formula & system & method & remark & quadrupole coupling C_Q of ⁶⁷Zn [MHz] \\
\hline
amorphous InGaZnO4 (cooled at 270 K/ps) & Zn atom (bonded to 4 O at 1.87 to 2.10 Å), defect-free, quenched sample 3 & r²SCAN with semicore states & such values missed their lab check; a learned potential made the glass & 22.7 \\